DFT results

| crystal | case | theory | Si-C distance at the transition state (a bond that the reaction forms) [Å] | TS bond distance of the Si–Si bond cleaved in the reaction [angstrom] |
|---|---|---|---|---|
| fluorine-passivated Si(100)-2×1 surface with one fluorine atom on each dimer atom | etch step (*Si)2(*SiF)SiF + CF3(g) → (*Si)(*SiF)SiF(CF3) + *Si• (CF3• breaking the Si-Si back bond), 1.18 nm² surface cell | r2SCAN+rVV10 | 2.59 | 2.44 |